Simulation summary

| crystal | symmetry | functional | result |
|---|---|---|---|
| BaYPdTe3 | Cmcm, no. 63 | r²SCAN+rVV10 | intraband plasma frequency 1.97 eV; √⟨v_F²⟩ 2.94 ×10⁵ m/s; bulk resistivity × electron mean free path 38.7 ×10⁻¹⁶ Ω m²; lowest Drude plasma frequency 1.51 eV; maximum plasma frequency 2.52 eV; ρλ product along the best axis 24.4 ×10⁻¹⁶ Ω m² |
| perovskite gadolinium chromite | - | r²SCAN+U | band gap pressure coefficient 4.7 meV/GPa; calculated hydrostatic deformation potential of the gap (dE_g/dlnV) -0.95 eV; calculated a_V (lowest direct gap) -1.18 eV; normalized volume derivative of the magnetic moment, (V/M)(dM/dV) 0.09; bulk modulus 203 GPa |
| D024 TiPd3 | P63/mmc | r2SCAN | Im ε_inter at ħω = 3 eV 26; Im ε_inter at ħω = 5 eV 6.2 |
| Hf2Ni4GaAl | P-3m1, no. 164 | r2SCAN | Fermi-level density of states g(E_F) in the presence of SOC 0.60 per eV per atom |